Crystal & Symmetry & Method & Remark & Result \\
\hline
AgCuCl2 & I-42d & PBE & - & net magnetic moment μ 0.00 Bohr magnetons per atom \\
BiIRa$_{2}$ & Amm2, No. 38 & HSE06 & - & calculated band gap 0.00 eV \\
Ni$_{8}$O$_{9}$ & P$\bar{3}$1m, No. 162 & r²SCAN+U & the magnetic order is undecided & net magnetic moment μ 0.35 Bohr magnetons per atom \\
ClH$_{3}$Si & P2$_{1}$/c, No. 14 & r²SCAN+D4 & - & density ρ 1.36 g/cm3 \\
LiSr2TcO6 & I4/m & PBE & - & mean atomic volume 12.4 A^3/atom \\
Fe$_{3}$Rh$_{7}$ & Cmmm, No. 65 & r2SCAN & - & net magnetic moment μ 0.37 Bohr magnetons per atom \\
OSiZr & P4/nmm, No. 129 & r2SCAN & - & compression modulus 184 GPa \\
Co$_{2}$Fr$_{5}$O$_{7}$ & Fmm2, No. 42 & r²SCAN+U & - & density ρ 6.15 g/cm3; energy relative to competing phases 44 meV atom⁻¹ \\
TlCu(SeO4)(OH) & P21/m & r²SCAN+rVV10 & - & heat of formation -0.89 eV atom⁻¹ \\
CuLaSi & P6$_{3}$/mmc, No. 194 & PBEsol & - & net magnetic moment μ 0.00 Bohr magnetons per atom \\
KNaAu2O4 & Pmmm & r²SCAN+rVV10 & - & net magnetic moment μ 0.00 Bohr magnetons per atom \\
CrF$_{8}$Sb & C2/m, No. 12 & r²SCAN+U & - & heat of formation -2.64 eV atom⁻¹ \\